First-principles data

When the reaction Rh(MeCp)(chd)* → Rh(MeCp)* + chd* on Rh(100) (chd: 1,3-cyclohexadiene) is calculated with RPBE//rev-vdW-DF2 (remark: this method puts whole depositions too far uphill; an adsorbed state has a lower form, perhaps behind a barrier; a ligand is bound by another atom than usual; an adsorbate's ring lies on the surface, and has nearly left its metal), the reaction energy (each species adsorbed separately) is -1.64 eV.